{"formula": "Ge5Si7", "sg": "Cm", "xc": "HSE06@PBE", "calculated minimum direct band gap [eV]": 1.218}
{"formula": "CuInTe2", "sg": "I-42d", "case": "-0.75% biaxial strain in the (100) plane", "xc": "GGA-PBEsol", "strain-induced change in total energy [meV/atom]": 0.653, "mean in-plane stress σ_∥ (positive = tensile) [GPa]": -0.443}
{"formula": "PbCl2-type barium difluoride", "xc": "DFT-LDA", "CBM effective mass [m0]": 0.45}
{"formula": "ZnK6Te4", "sg": "P63mc, no. 186", "xc": "PBE+D3(BJ)", "remark": "doubtful: it includes the strain energy of another functional's geometry", "formation energy [eV/atom]": -0.97}
{"formula": "hexaboron monoxide (B6O)", "sg": "R-3m, no. 166", "xc": "GGA-PBEsol", "CBM effective mass [m0]": 0.33}
{"formula": "B2 ZnNi", "xc": "GGA-PBEsol", "electronic density of states near the Fermi level (within about 0.2 eV) [states/eV per atom]": 0.604, "average electron speed at the Fermi level [10⁵ m/s]": 4.387}
{"formula": "AlGaIn2Sb4", "sg": "Pmm2, no. 25", "xc": "PBEsol+D3", "calculated minimum direct band gap [eV]": 0.179}
{"formula": "AuP2SbSe6", "sg": "C2, no. 5", "xc": "r²SCAN+D3(BJ)", "formation energy [eV/atom]": -0.10}
{"formula": "Fe2PtPd", "sg": "P4/mmm", "case": "-2% biaxial strain in the (100) plane", "xc": "r²SCAN", "net magnetic moment μ [μB/atom]": 1.74}
{"formula": "ZrGeO4", "sg": "I-4m2", "xc": "mBJ", "calculated minimum direct band gap [eV]": 4.482}
{"formula": "Ag3Co3Fe2", "sg": "P4mm, no. 99", "xc": "SevenNet-l3i5 (machine-learned potential)", "average volume per atom [Å³ per atom]": 14.1}
{"formula": "Cd4SSe2Te", "sg": "Pm, no. 6", "case": "-1% biaxial strain in the (001) plane", "xc": "HSE06@PBE", "calculated energy band gap [eV]": 0.99}
{"formula": "NbOBrI", "case": "two-dimensional structure, -1.5% biaxial strain in its plane", "xc": "rVV10", "remark": "doubtful", "valence band maximum below the vacuum level [eV]": 5.51}
{"formula": "Hg2AsF", "sg": "R3m, no. 160", "case": "at 4 GPa", "xc": "r²SCAN+rVV10", "electronic density of states near the Fermi level (within about 0.2 eV) [states/eV per atom]": 0.179, "average electron speed at the Fermi level [10⁵ m/s]": 5.197}
{"formula": "W3Ta3PtAg", "sg": "Pmmm", "xc": "GGA-PBEsol", "calculated energy band gap [eV]": 0.00}
{"formula": "barium cuprate (BaCuO2)", "sg": "Cmcm, no. 63", "xc": "PET-OMAD-S (machine-learned potential)", "average volume per atom [Å³ per atom]": 16.2}